Computed values

Formula; Symmetry; Method; Reflectivity (450 nm) [%]; Reflectivity (550 nm) [%]; Reflectivity (633 nm) [%]; Reflectivity (650 nm) [%]
Ba2MgAu3In4; No. 115; r2SCAN meta-GGA; 47; 58; 63; 62
CrRh2O6; No. 162; r2SCAN meta-GGA; 29; 30; 26; 25
TiGaAl2; No. 123; r2SCAN meta-GGA; 47; 50; 43; 43
HfZrP2S2; Imm2; r2SCAN meta-GGA; 43; 37; 33; 32